When unstrained LiI (NaCl type, Fm-3m) is measured, the refractive index is 1.955 (at 589 nm, 291 K). When unstrained LiI (phase not stated) is measured, the electronic permittivity is 3.8 (4 K). We ran PBE+D3 on LiI (space group P63mc) (-0.75% biaxial strain in the (0001) plane) and found that its mean electronic dielectric constant ε∞ is 3.261, its n_avg (long-wavelength limit, mean over directions) is 1.806 and its birefringence (ne − no) is 0.008. We ran DFT (LDA) on monoclinic La1 Lu1 Na2 S4 (space group No. 12) and found that its calculated smallest valence-to-conduction band gap at the same k-point is 2.338 eV.